| formula | space group | system | theory | remark | result |
|---|---|---|---|---|---|
| t-ZrO2:In (P42/nmc) with 6.25% In on the cation sublattice and 1.56% charge-compensating V_O on the O sublattice | - | clamped to the polar phase's (111) plane at 0% biaxial strain, in its own lowest orientation, one quasi-random Zr30In2O63 cell | r2SCAN+rVV10 | this method missed its lab check | relative energy (polar Pca2_1 film = 0) 13.6 meV per formula unit |
| alpha-quartz SiO2 | P3_221 | Hf–F complex (Hf_Si–F_i), net spin 0 μB at charge +1 and 1 μB at charge 0, in a metastable form at charge 0 | DD-r2SCAN | it has rearranged away from the named sites; the same atoms are lower as another defect | E(+1/0) - E_VBM 2.25 eV; E_CBM - E(+1/0) 8.33 eV |
| protonolysis reaction SiBr3F(g) + HF(g) → SiBr2F2(g) + HBr(g) | - | - | PBE0-D3(BJ)//ωB97X-D3(BJ) | - | enthalpy change from reactants to products at 298 K -50.9 kJ/mol |
| polar Pca2₁ ZrO2 containing Er on 6.25% of cation sites together with compensating O-site vacancies on 1.56% of O sites | - | clamped to the polar phase's (001) plane at -2% biaxial strain, in its own lowest orientation, one quasi-random Zr30Er2O63 cell | DFT-r2SCAN | not checked against measurements | relative energy (polar Pca2_1 film = 0) -23.4 meV per formula unit |
| amorphous In-Ga-Zn oxide (In:Ga:Zn = 2:3:1) | - | O atom (of a hydroxyl; neighbours Zn at 2.05 Å (which has 4 O), In at 2.16 Å (4 O); H at 0.968 Å; 0.97 Å from the defect) at interstitial H (charge -1; as a hydroxyl; nearest metals Zn at 2.4 Å, Zn at 2.5 Å, In at 2.6 Å, Ga at 2.9 Å and Ga at 3.3 Å) | DFT-r2SCAN | such values missed their lab check; a learned potential made the glass; metals trap two of the electrons, and in HSE06 such forms are almost never as stable as charge +1; includes a lasting rearrangement of the glass | ¹⁷O quadrupole coupling C_Q (eQV_zz/h) -6.10 MHz; electric field gradient asymmetry parameter 0.38 |
| NbAs | I4_1md | unsupported (112) film with a thickness of 1.13 nm, made, 10 atomic layers, unlike faces with the top one Nb-terminated, with 3.2 H atoms/nm² adsorbed in an ordered layer on the top face, 300 K, current along [1-10], by projection on atomic spheres | DFT-r2SCAN | magnetic here, unlike the bulk, perhaps spuriously; functionals differ widely on its moments; very sensitive to the Fermi level | layer-resolved ballistic conductance fraction (layer 6 from the top, As plane) 1.2 %; layer-resolved ballistic conductance fraction (layer 7 from the top, Nb plane) 16.4 %; layer-resolved ballistic conductance fraction (layer 8 from the top, As plane) 1.7 %; layer-resolved ballistic conductance fraction (layer 9 from the top, Nb plane) 24.0 %; layer-resolved ballistic conductance fraction (layer 10 from the top, As plane) 1.8 % |
| clean Al(111) surface | - | surface Al atom (bonded to H and 9 Al; level with the adsorbate-free surface's top heavy atom) beside the adsorbed product of the step B2H6 → H* + B2H5* (B2H6 dissociates at its B-H bond), coverage 0.91 per nm² | RPBE ΔSCF on r2SCAN+rVV10 geometries | its lab check passed, but had no case like this; the product may have lower forms | Al 2p3/2 BE (vs. E_F, one-point calibration to experiment) 72.78 eV; Al 2p3/2 binding energy shift relative to the substrate peak 0.13 eV |
| Ge(100)-(2×1), with one H on each dimer atom | - | etch step (*Ge)2(*GeH)Ge(CH3) + HCl(g) → (*Ge)2GeCl(CH3) + *GeH2 (HCl breaking the Ge-Ge dimer bond), 1.28 nm² cell | r2SCAN+rVV10 | - | ZPE(TS) − ZPE(adsorbed reactant) -0.07 eV; change in zero-point energy from the separated reactants to the transition state -0.04 eV; zero-point vibrational energy (ZPVE) correction to the pre-reaction adsorption energy 0.02 eV; ΔZPE of reaction, from isolated reactants to product 0.06 eV |
| silicon in place of an tantalum atom in amorphous Ta50C25N25 | - | mean over sites | RPBE on r2SCAN geometries | not checked against measurements; a learned potential made the glass; only 2 sites gave a value; sites were chosen for an easy hop of the host's atom | impurity–vacancy binding energy with a neighboring V_Ta (positive values mean attraction) 0.23 eV; vacancy-hop activation energy relative to Ta self-diffusion (migration barrier difference minus binding energy) -1.15 eV |
| amorphous In-Zn oxide (In:Zn = 1:3) | - | O atom (bonded to 3 In and 1 Zn; 3.33 Å from the defect) at an O vacancy holding two H (charge +2; as one H on metal and a hydroxyl; the missing O was bonded to 4 Zn; nearest metals Zn at 1.9 Å, Zn at 1.9 Å, Zn at 2.1 Å, Zn at 3.2 Å and Zn at 3.4 Å) | LAK on r2SCAN geometries | such values missed their lab check; a learned potential made the glass; the sign means little, as η is near 1 | ¹⁷O quadrupole coupling C_Q (eQV_zz/h) -1.77 MHz |
| iron-doped wurtzite GaN (4.17% of cation sites) | - | stress-free, one quasi-random Ga46Fe2N48 cell | DFT-HSE06 | not checked against measurements | κ_⊥ (static, perpendicular to c, fixed strain) 9.44; static dielectric constant along c at fixed strain 10.48 |
| a 3-atom Nb cluster on bare RuAl(110) | - | lowest form found, unreacted with the surface | DFT-PBEsol | the same calculation in r2SCAN+rVV10 missed its lab check; the program warned about an electronic state | binding energy per atom relative to free atoms (positive = bound) 7.11 eV |
| antipolar orthorhombic (Pbca) Hf0.5Zr0.5O2 doped with 12.5 cat.% Gd, charge-compensated by oxygen vacancies on 3.12% of the O sites | - | clamped to the polar phase's (001) plane at +2% biaxial strain, in its own lowest orientation, one quasi-random Hf14Zr14Gd4O62 cell | DFT (LDA) | not checked against measurements | smallest pseudocubic lattice constant 4.960 Å; pseudocubic lattice parameter b_pc, with a_pc ≤ b_pc ≤ c_pc 5.144 Å; maximum pseudocubic lattice parameter 5.310 Å |
| the gas-phase protolysis IrF6 + (CH3)2NNH2 → Ir(CH3N(CH3)NH)F5 + HF | - | - | transition-state theory with Eckart tunneling on PW6B95-D3(BJ)//ωB97X-D3(BJ) | the same calculation in ωB97M-V missed its lab check on rates; in ωB97M-V at 300 °C it's limited by collisions, so only an upper bound; needs a change of spin, so may be far slower; overstated, as the saddle lies below the reactants; strong spin-orbit coupling is left out | log₁₀ of the high-pressure limiting rate coefficient in cm³ molecule⁻¹ s⁻¹ for the quartet channel at 100 °C -9.5; log₁₀ of the high-pressure limiting rate coefficient in cm³ molecule⁻¹ s⁻¹ for the quartet channel at 200 °C -9.5; log₁₀ of the high-pressure limiting rate coefficient in cm³ molecule⁻¹ s⁻¹ for the quartet channel at 300 °C -9.4; log₁₀ of the high-pressure limiting rate coefficient in cm³ molecule⁻¹ s⁻¹ for the quartet channel at 400 °C -9.4 |
| amorphous indium gallium zinc oxide with an atomic ratio of In:Ga:Zn = 10:1:1 | - | O atom (neighbours In at 2.07 Å (which has 5 O), In at 2.12 Å (6 O), In at 2.14 Å (6 O)), defect-free, quenched sample 7, 1 eV broadening, energy scale calibrated to ZnO's measured peak | r2SCAN with a full core hole | not checked against measurements; a learned potential made the glass | O K-edge absorption cross section at the 1st of 5 peaks 0.89 Mb; O K-edge XAS peak cross-section (peak 2 of 5) 0.77 Mb; O K-edge NEXAFS cross section at the 3rd of 5 maxima 0.68 Mb; maximum cross-section of the 4th of 5 peaks in the O K-edge absorption spectrum 0.42 Mb; maximum cross-section of the 5th of 5 peaks in the O K-edge absorption spectrum 0.42 Mb |
| CF2 on the bare IrO2(110) surface | - | coverage 0.83 per nm², reacted: split into CF (on Ir and O) and F (on Ir), 1 C-F bond opened | rev-vdW-DF2 | the same calculation in r2SCAN+rVV10 missed its lab check; the thin slab distorts; other products may be lower | reactive adsorption energy from the gas (negative if exothermic) -4.38 eV |
| the reaction Co(iPr-amd)* → Co(CH3CH(CH3)NC(CH2)NCH(CH3)CH3)* + H* on Co/Si-terminated CoSi2(110) | - | iPr-amd: N,N'-diisopropylacetamidinate | RPBE//rev-vdW-DF2 | this method puts whole depositions too far uphill | energy of reaction with all species adsorbed separately 0.87 eV |
| a-InGaZnO4 at a low density of 5.24 g/cm³ | - | Ga atom (neighbours O at 1.80, 1.84, 1.85 and 1.86 Å; nearest metal In at 2.97 Å; 4.5 Å from the defect) at an O vacancy holding one H (charge 0; as H on metal; the missing O was bonded to 2 Ga and 1 Zn; nearest metals Zn at 1.6 Å, Ga at 1.9 Å, Ga at 2.7 Å, Zn at 2.8 Å and Zn at 3.6 Å) | HSE06 on r2SCAN geometries | not checked against measurements; a learned potential made the glass; this method's Ga and In couplings were 30 to 70% too small in two measured radicals; the isotropic part lacks core polarization; this form is never the stable one in HSE06 | isotropic hyperfine parameter for ⁶⁹Ga 42.7 MHz; principal hyperfine parameter A_ii(⁶⁹Ga), smallest by absolute value 40.3 MHz; principal ⁶⁹Ga hyperfine coupling constant of intermediate magnitude 40.6 MHz; ⁶⁹Ga hyperfine coupling A_zz (largest-magnitude principal value) 47.1 MHz |
| Si(100)-(2×1) with coadsorbed NH2 and H (one pair per dimer, all NH2 along one edge of the dimer row) | - | band of the rock of NH2 bonded to Si (2 modes per cell) at the reacting site after the step N-H* + SiMe3(NMe2) → N-SiMe3* + HNMe2, 1.2 nm² cell | DFT-PBEsol | not checked against measurements; the product may have lower forms; rough, from few k-points | IR intensity per cell summed over both in-plane directions 100 km/mol |
| m-HfO2 | - | Nb–F complex (Nb_Hf–F_i), in its lowest form at each charge | DFT-r2SCAN | not checked against measurements | relaxation volume ΔV_rel of the +1 charge state, Fermi energy at the valence band edge -3.7 Å^3; relaxation volume of the defect with charge +1, electron chemical potential at the CBM -2.8 Å^3 |
| hydroxylated α-Al2O3(0001), with 15.3 bridging OH per nm² | - | reaction O-H* + O-HfCl3* → (O)2HfCl2* + HCl (later ligand exchange; following O-H* + HfCl4 → O-HfCl3* + HCl; the grafted Hf is bonded to one O and two OH of the surface), 1.37 nm² cell | HSE06-D3(BJ)//r2SCAN+rVV10 | r2SCAN+rVV10 missed its lab check on barriers; a lower path may exist; the path ends above the lowest product, and the step's own rise may be far lower | energetic span of the reaction path, desorption included (largest rise from any state to a later one) 2.17 eV |
| NbN | P-6m2 | Au migration by the vacancy mechanism, on N's site, paired with a vacancy of N | DFT-r2SCAN | not checked against measurements; the host rearranges differently round the pair and the lone vacancy | vacancy–solute binding energy, positive for attraction 0.89 eV |
| β-Ga2O3 | C2/m | Be on Ga's site next to C on O's site, charge 0, spin 1/2, on the Ga site with 4 O at a mean 1.84 Å and the O site with 3 Ga at a mean 1.87 Å, about C1 symmetry, nucleus: O with 1 C at 1.47 Å and 3 Ga at 1.99 to 2.23 Å, 1.47 Å from the atom with the most spin | r2SCAN on HSE06 geometries | this charge is never the stable one; in a test radical the isotropic part was over 25% off the all-electron value | Fermi contact hyperfine coupling a_iso of ¹⁷O -18.6 MHz; axial component of the ¹⁷O hyperfine tensor, (A∥ − A_iso)/2 -8.38 MHz |
| NH2/H-terminated GaN(10-10) (one NH2 on each surface Ga, one H on each surface N) | - | band of the N-H stretch of hydrogen-bonded NH2 bonded to Ga (one mode per cell) at the reacting site after the step N-H* + HfCl4 → N-HfCl3* + HCl, 1.0 nm² cell | r2SCAN+rVV10 | the product may have lower forms; rough for a hydrogen-bonded group | ν_anh (Morse estimate) 3093 cm⁻¹ |